DFT results

| Formula | Symmetry | Method | Compression modulus [GPa] |
|---|---|---|---|
| orthorhombic Ti$_{3}$V$_{2}$Al$_{3}$ | Immm | DFT (r2SCAN) | 118 |
| tetragonal Y$_{4}$PdAg$_{3}$ | P4/mmm | DFT (r2SCAN) | 78 |
| hexagonal CaAlSn | P6$_{3}$/mmc | DFT (r2SCAN) | 47 |
| trigonal La$_{2}$PBr$_{2}$ | P$\bar{3}$m1 | r2SCAN+rVV10 | 30 |